Simulation summary

* Mg5BeNiO8 (Immm, no. 71): DFT-PBEsol (remark: doubtful: the cell and its end members may not have kept one structure) mixing energy relative to Mg6NiO8 and Be6NiO8 in the Fm-3m structure 44.68 meV per atom
* MgBe5NiO8 (Immm): DFT-r2SCAN (remark: doubtful: the cell and its end members may not have kept one structure) mixing energy relative to Mg6NiO8 and Be6NiO8 in the Fm-3m structure 51.91 meV per atom